First-principles data

With r2SCAN+rVV10, we obtain for an individual NH$_3$ molecule on an unsupported graphene monolayer containing a single-ring six-vacancy cluster with 6 O_C substitutions on its rim (remark: r2SCAN+rVV10 missed its lab check on the few such cases measured) a potential energy at the permeation saddle point relative to infinite gas–sheet separation of 0.218 eV, an energy of physisorption (negative if energetically favourable) of -0.228 eV and a through-plane migration barrier (physisorbed state → TS) of 0.45 eV.
Calculations on a single H$_2$ molecule on freestanding monolayer h-BN with a pore formed by removing one N atom and its three neighbors and replacing the 6 edge atoms with O with RPBE-D3(0) on r2SCAN+rVV10 geometries (remark: r2SCAN+rVV10 missed its lab check on the few such cases measured; partly strain, at r2SCAN+rVV10's lattice constant) yield a potential energy at the permeation saddle point relative to infinite gas–sheet separation of 0.309 eV and a through-plane migration barrier (physisorbed state → TS) of 0.39 eV.